Computed values

According to PBEsol+SOC, Mn3Rh (space group Pm-3m) (+0.75% biaxial strain in the (001) plane) has an electronic DOS in a window of about ±0.2 eV centered on the Fermi energy of 1.447 states/eV per atom, a largest on-site spin moment of 0.476 Bohr magnetons and a maximum absolute local orbital moment of 0.006 Bohr magnetons. As measured, unstrained Mn3Rh (cubic, Pm-3m) has an ordered moment of 3.5 μB (for Mn, 4.2 K).

According to PBEsol+D3(BJ), cinnabar-type mercury(II) selenide (space group P3_221, no. 154) (under biaxial strain of +3% in the (11-20) plane, other dimensions fixed) has a strain energy of 12.23 meV/atom and an average in-plane normal stress (+ tensile, − compressive) of 2.740 GPa.

According to PBEsol, Sc3Ag2Ir (space group P-3m1, no. 164) has a bulk modulus B of 118 GPa.

According to B3LYP, CsCa4P2As (space group P4/mmm, no. 123) has a calculated smallest direct gap of 1.999 eV.

According to HSE06, CsLiO2Cl (space group Cm, no. 8) (remark: without LO-TO splitting) has a highest optical phonon frequency at Γ of 1288 cm-1.

At the r2SCAN level, KCl2 (space group C2/m, no. 12) shows a mean atomic volume of 32.1 Å^3/atom.

At the AM05 level, NbCr2Si (space group Ama2, no. 40) shows a calculated VBM–CBM gap of 0.00 eV.

According to MS2, WRu2Pt (space group P4/mmm, no. 123) has a formation energy from the elements of -0.21 eV/atom.